DFT results

* 4H-SiC (P6_3mc), vanadium-for-Si substitution complexed with a vacancy on the C sublattice, 4H polytype, charge 0, spin 1/2, on the hexagonal site of C and the hexagonal site of Si, about Cs symmetry, nucleus: V with 3 C at 2.05 Å, part of the defect and with the most spin: r²SCAN on HSE06 geometries net spin within the atom's Voronoi cell 1.110 electrons
* β-Si3N4, Se_N, charge -2, spin 1/2, on the N site with 3 Si at a mean 1.74 Å, about C1 symmetry, nucleus: Si with 3 N at 1.79 to 1.86 Å, 1 Se at 2.36 Å and 1 Si at 2.45 Å, 2.99 Å from the atom with the most spin: PBEsol on HSE06 geometries (remark: this charge is never the stable one) net spin within the atom's Voronoi cell 0.103 electrons
* diamond cubic Si, nearest-neighbor Ga_Si–Ni_i pair, charge 0, spin 1/2, about Cs symmetry, nucleus: Si with 4 Si at 2.34 to 2.46 Å and 1 Ni at 2.36 Å, 2.36 Å from the atom with the most spin, mean of 2 alike: PBEsol on HSE06 geometries net spin within the atom's Voronoi cell 0.013 electrons
* o-HfO2 (Pca2_1), nearest-neighbor C_O–N_O pair, charge 0, spin 1/2, on the O site with 4 Hf at a mean 2.18 Å and the O site with 4 Hf at a mean 2.18 Å, about C1 symmetry, nucleus: Hf with 6 O at 2.02 to 2.22 Å and 1 N at 2.41 Å, 3.62 Å from the atom with the most spin: HSE (remark: the electron may be partly the host's own) net spin within the atom's Voronoi cell 0.024 electrons, local s-channel spin population (PAW-sphere projection) 0.001 electrons, N_p↑ − N_p↓ in the atom's PAW sphere 0.001 electrons, integrated d spin density inside the atomic PAW sphere 0.017 electrons
* cubic Y2O3 (Ia-3), nearest-neighbor Hf_Y–Zr_Y pair, charge +1, spin 1/2, on the Y site with 6 O at a mean 2.28 Å and the Y site with 6 O at a mean 2.28 Å, about C1 symmetry, nucleus: Y with 6 O at 2.24 to 2.36 Å, 3.83 Å from the atom with the most spin: PBEsol on HSE06 geometries net spin within the atom's Voronoi cell 0.083 electrons
* baddeleyite (ZrO2), nearest-neighbor Nb_Zr–H_i pair, charge -1, spin 1/2, about C1 symmetry, nucleus: Nb with 1 H at 1.77 Å and 7 O at 2.08 to 2.34 Å, part of the defect and with the most spin: HSE net spin within the atom's Voronoi cell 0.787 electrons, local s-channel spin population (PAW-sphere projection) 0.005 electrons, N_p↑ − N_p↓ in the atom's PAW sphere 0.006 electrons, integrated d spin density inside the atomic PAW sphere 0.774 electrons
* C (Fd-3m), Ge on C's site next to a vacancy of C, charge -1, spin 1/2, about C2h symmetry, nucleus: C with 4 C at 1.53 to 1.55 Å, 2.44 Å from the atom with the most spin, mean of 4 alike: r²SCAN on HSE06 geometries net spin within the atom's Voronoi cell 0.013 electrons
* ordered Hf0.5Zr0.5O2 (Pc), nearest-neighbor F_O–La_Zr pair, polar orthorhombic phase, Hf and Zr in alternate (001) planes, charge -1, spin 1/2, on the O site with 1 Hf and 2 Zr at a mean 2.11 Å, about C1 symmetry, nucleus: F with 1 Zr at 2.17 Å, 1 Hf at 2.18 Å and 1 La at 2.45 Å, part of the defect, 2.17 Å from the atom with the most spin: HSE (remark: this charge is never the stable one) net spin within the atom's Voronoi cell 0.022 electrons, N_p↑ − N_p↓ in the atom's PAW sphere 0.002 electrons
* alpha-Ge, nearest-neighbor V_Ge–H_i pair, at the measured lattice, charge 0, spin 1/2, about Cs symmetry, nucleus: Ge with 3 Ge at 2.46 to 2.48 Å and 1 H at 2.75 Å, with the most spin: r²SCAN on HSE06 geometries (remark: probably depends on the cell's size; sensitive to the k-mesh) net spin within the atom's Voronoi cell 0.282 electrons
* zinc blende GaP (F-43m), nearest-neighbor Cd_Ga–Zn_Ga pair, charge -1, spin 1/2, about Cs symmetry, nucleus: P with 4 Ga at 2.36 to 2.37 Å, 7.55 Å from the atom with the most spin: HSE net spin within the atom's Voronoi cell 0.026 electrons, local s-channel spin population (PAW-sphere projection) 0.001 electrons, N_p↑ − N_p↓ in the atom's PAW sphere 0.017 electrons
* HfSiO4 (I41/amd), Al on Si's site next to Ti on Hf's site, charge +1, spin 1, about C1 symmetry, nucleus: Hf with 8 O at 2.05 to 2.29 Å, 2.2 Å from the atom with the most spin: r²SCAN on HSE06 geometries net spin within the atom's Voronoi cell -0.011 electrons